| Crystal | System | Theory | Remark | CBM depth below vacuum [eV] |
|---|---|---|---|---|
| Mo2S6W | nanosheet | PBEsol | - | 4.1 |
| In6S2SeTe3 | nanosheet | LDA | doubtful | 4.7 |
| In6SSe5 | nanosheet, -2% uniaxial strain along a shortest lattice vector | PBEsol | doubtful | 4.3 |
| Ge4SSeTe2 | nanosheet, +1.6% biaxial strain in its plane | HSE06@PBE | - | 3.5 |
| BN | sheet, -0.75% biaxial strain in its plane | r2SCAN | - | 0.8 |
| Bi2Te4Zn | nanosheet, on the lattice of MnBi2Te4 | HSE06 | - | 4.3 |
| Sb2Se2Te | nanosheet, +0.75% uniaxial strain in its plane, at right angles to a shortest lattice vector | r²SCAN+D4 | - | 4.7 |
| ClScTe | nanosheet | LDA | - | 5.1 |